Computed values

At the r²SCAN level, a Ga atom (bonded to 4 O; 3.79 Å from the defect) at an O vacancy holding one H (charge +1; as H on metal; the missing O was bonded to 3 Ga; nearest metals Ga at 1.6 Å, Ga at 2.0 Å, Ga at 3.0 Å, Ga at 3.1 Å and Zn at 3.3 Å) in amorphous Ga-Zn-O with Ga:Zn = 5:1 (remark: not checked against measurements; a learned potential made the glass; includes a lasting rearrangement of the glass; without the cell's charged background, about 0.2 eV higher per unit of positive charge; with the core hole its sign may differ) shows a Ga 1s binding energy shift without final-state effects, relative to the Ga average in the defect-free film of -0.05 eV and a Ga 1s BE shift (initial state only, same atom, defective minus pristine) of -0.46 eV.